Calculated properties

LDA gives Fe5Pd (P2/m) a density of states within about 0.4 eV of the Fermi level of 0.987 states/eV per atom, a spin polarisation near the Fermi level of -36.09 % and a largest spin moment on one atom of 2.721 μB. HSE06 predicts that a neutral palladium monovacancy (VPd) in ZrPdSb (Pnma) (24-atom cell) has a density of states within about 0.4 eV of the Fermi level of 0.382 states/eV per atom.